First-principles data

compound  space group  system  functional  remark  result
MnTi2O4  I41/a  (001) surface, ending in Mn over 2 O, from the bulk band edges  HSE  -  electron affinity (EA) 3.2 eV
monoclinic scandium sesquitelluride (Sc2Te3)  #11  (001) slab, outermost layer Te, subsurface Sc, from the bulk band edges  HSE  -  electron affinity (EA) 5.7 eV
InGa3O6  Cm  N on O's site, site 2a at 0.31 0 0.41  r2SCAN with HSE06 band edges  The perfect crystal gains by a distortion that a defect or a carrier set off in another calculation, so it is probably unstable at 0 K, and these numbers are for the undistorted form  transition level ε(0/−1) measured from the VBM 1.20 eV; transition level ε(0/−1) measured down from the CBM 2.15 eV
orthorhombic MnFe2Ge2(100)  #51  outermost layer FeGe2, subsurface MnFe  r²SCAN  -  work function 4.4 eV
tetragonal CaPdBN  #129  neutral Va(Ca), μ_Ca at the Ca-rich limit  r²SCAN  -  ΔE_f 3.8 eV
A15 Nb3Si  Pm-3n  (100) surface, ending in half a plane of Nb over Nb2Si  r²SCAN  -  mean surface excess energy per unit area 2.27 J/m²; mean direction-averaged surface stress (tensile positive) 2.7 N/m
orthorhombic diantimony trisulfide  -  S(Sb), 4c (0.03, 0.25, 0.17)  r2SCAN+rVV10 with HSE06 band edges  further charges may be stable  transition level ε(+1/−1) measured from the VBM 0.58 eV; transition level ε(+1/−1) measured down from the CBM 1.24 eV
triclinic La4Cu6MnS10  #2  neutral Va(Cu), Wyckoff position 2i (0.28, 0.7, 0.15), Cu-rich limit  r²SCAN  -  ΔE_f 0.3 eV
baddeleyite (zirconium(IV) oxide)  -  (Ge(Zr)–N(O)) defect complex  r²SCAN  Ge_Zr–N_O(+5) has rearranged away from the named sites  pairing energy for Ge(Zr)[0] + N(O)[+5] -> (Ge(Zr)-N(O))[+5] (positive if bound) 1.53 eV
orthorhombic BaSiN2(041)  #64  outermost layer Ba, subsurface N and SiN  r²SCAN  -  depth of empty surface states below the conduction band minimum 1.91 eV; directionally averaged tensile surface stress 0.2 N/m
monoclinic AsSe2  #5  -  r2SCAN+rVV10  -  layer thickness between outermost atomic planes 3.03 Å; center-to-center distance between adjacent layers in the bulk 4.94 Å; closest interlayer contact distance 3.34 Å
monoclinic Cs3LaBr6(100)  #15  outermost layer 0.5 Cs (out of 2 Cs), subsurface 3 Br, Cs, La, Cs, 3 Br, 2 Cs and 2 Br, from the bulk band edges  r2SCAN+rVV10  -  electron affinity (EA) 0.8 eV
cubic ZnNiCr4S8  #216  neutral Va(Zn), μ_Zn at the Zn-rich limit  r²SCAN  -  ΔE_f 2.9 eV
monoclinic InAl2P3  #9  H(i)  HSE  -  transition level ε(+1/−1) measured from the VBM 1.38 eV; transition level ε(+1/−1) measured down from the CBM 0.94 eV
diindium trioxide (In2O3)  -  Va(In)-mediated Be(In) diffusion, bixbyite, q = -4  RPA+ on HSE06's orbitals  The guest and the vacancy have formal charges of one sign, so they may repel, and be kept together only by the definition; this method missed its lab check  migration energy for three-dimensional diffusion 1.99 eV
orthorhombic Cu(AsF6)F  #74  -  r²SCAN  -  formation energy relative to the convex hull 0.0 meV atom⁻¹; cohesive energy 3.56 eV/atom; ρ 3.58 g/cm^3
hexagonal aluminium nitride (AlN)  #186  Sn(i) migration, wurtzite, q = +4  HSE  r2SCAN's barrier changed by -0.40 eV from the smaller supercell to the larger, so it may not be converged in the cell's size; In r2SCAN a form with the displaced host atom further from the guest, or the host further rearranged, lies up to 0.5 eV below the lowest compact form  migration energy for two-dimensional diffusion in the (0 0 1) plane 2.66 eV
orthorhombic Mn3Sn2  #62  neutral Va(Mn), 4c site (0.09, 0.25, 0.12), under Mn-rich conditions  r²SCAN  -  unrelaxed defect formation energy 0.39 eV; change in net magnetic moment -2.5 Bohr magnetons
L12 Ni3Pt(110)  #221  outermost layer 2 Ni, subsurface NiPt  r²SCAN  -  work function 4.3 eV
anatase TiO2  I41/amd  Fe on Ti's site  HSE  -  transition level ε(−1/−2) measured from the VBM 3.52 eV; transition level ε(−1/−2) measured down from the CBM 0.16 eV
monoclinic Hf2TiTe6  #12  -  r2SCAN+rVV10  -  formation energy -0.9 eV/atom
beta-Ga2O3  C2/m  N on O's site next to a vacancy of Ga  HSE  N_O–v_Ga can rearrange into a lower defect  metastable transition level ε(−2/−3) measured from the VBM 2.97 eV; metastable transition level ε(−2/−3) measured down from the CBM 1.21 eV
V10Si6C  P-31m  (10-10) surface, ending in 2 Si over 2 V  r²SCAN  -  vertical relaxation of surface silicon (negative towards the centre of the slab) 0.01 Å
monoclinic hafnium(IV) oxide  -  Zr(Hf)  PBE0  -  transition level ε(0/−1) measured from the VBM 5.99 eV
ZrSiO4  I41/amd  Al on Si's site next to P on Si's site  PBE0  -  transition level ε(+1/0) measured from the VBM 0.78 eV; transition level ε(0/−2) measured from the VBM 6.22 eV
GdAl3  R-3m  (0001) surface, ending in Gd over 3 Al  r²SCAN  -  site-projected magnetic moment of the outermost Gd atoms 7.23 Bohr magnetons
cubic MgHg3Se4  #215  Ni(Mg), Δμ at the growth limit of lowest defect ΔH_f  r2SCAN+rVV10 with HSE06 band edges  -  formation energy ΔE_f with the Fermi level at the center of the bandgap 0.50 eV
MnCo3Ga2  P-3m1  (0001) surface, ending in half a plane of Co over Ga  r²SCAN  -  work function 4.4 eV
tetragonal La5Sn3O(001)  #140  outermost layer half a plane of SnO, subsurface 2 La  r²SCAN  -  surface energy per unit area 1.0 J/m²
Mo3Ir  Pm-3n  (110) surface, ending in half a plane of Mo over Mo and Ir  r²SCAN  -  work function 4.3 eV
monoclinic BaGa2Ge2O8  #14  -  r²SCAN  -  minimum germanium–oxygen bond distance d_min 1.73 Å; minimum gallium–oxygen bond distance d_min 1.81 Å; minimum barium–oxygen bond distance d_min 2.73 Å
CdAl4As4S  R3m  (11-20) surface, ending in CdAl4As4S over CdAl4As4S, from the bulk band edges  r²SCAN  -  ionization potential 5.6 eV